1. an O vacancy near the interface of orthorhombic Hf0.5Zr0.5O2(100) on amorphous SiO2, 5.7 Å into the amorphous SiO2 from interface 1: r2SCAN (remark: one site in one model; includes a wider rearrangement of the stack; the same calculation in HSE06 missed its lab check) (+2/0) charge transition level above the VBM of orthorhombic Hf0.5Zr0.5O2 2.46 eV
2. interstitial O near the interface of orthorhombic Hf0.5Zr0.5O2(100) on amorphous Al2O3, 2.4 Å into the amorphous Al2O3 from interface 1, bonded to 4 Al at charge 0, bonded to 3 Al at charge -2: r2SCAN (remark: one site in one model; a metastable level in HSE06; not converged with the cell's size; the same calculation in HSE06 missed its lab check) (0/-1) charge transition level above the VBM of orthorhombic Hf0.5Zr0.5O2 1.74 eV, (-1/-2) charge transition level above the VBM of orthorhombic Hf0.5Zr0.5O2 1.54 eV